| Crystal | Case | Theory | Remark | Calculated energy gap of the unreacted thin slab including surface states [eV] | Vacuum-referenced highest occupied level of the unreacted slab [eV] | pre-reaction slab LUMO (vs. vacuum) [eV] | Calculated E_gap (thin slab, incl. surface states, TS) [eV] | Calculated electronic gap of the thin slab model with its surface states following the reaction and release of any volatile product [eV] | Highest occupied orbital energy E_HOMO of the reacted slab (vacuum level at zero, any gaseous product desorbed) [eV] |
|---|---|---|---|---|---|---|---|---|---|
| amorphous SiO2 with a surface OH density of 4.1 nm⁻² | reaction (O)2Zr(C5H5)(NMe2)* + H2O → (O)2Zr(C5H5)(OH)* + HNMe2 (co-reactant's ligand exchange; following O-H* + ZrCp(NMe2)3 → O-Zr(C5H5)(NMe2)2* + HNMe2 and then O-H* + O-Zr(C5H5)(NMe2)2* → (O)2Zr(C5H5)(NMe2)* + HNMe2; the grafted Zr is bonded to two O of the surface), calculated in a cell of 1.45 square nanometers | HSE06-D3(BJ)//r²SCAN+rVV10 | one patch of a glass that a learned potential made; the reference surface relaxed to a lower form | 4.83 | -6.07 | -1.24 | 4.71 | 5.72 | -6.87 |